Calculated properties

DFT-HSE06 run on WO3 in P2_1/c, #14, Bi incorporated on the W sublattice (BiW) finished: distance between Bi and its nearest neighbor O in the +3 charge state = 1.96 angstrom, off-centre displacement of the Bi atom at charge +3 = 0.50 angstrom, distance between Bi and its nearest neighbor O in the +1 charge state = 2.11 angstrom, off-centre displacement of the Bi atom at charge +1 = 0.43 angstrom, distance between Bi and its nearest neighbor O in the -1 charge state = 1.98 angstrom, off-centre displacement of the Bi atom at charge -1 = 0.07 angstrom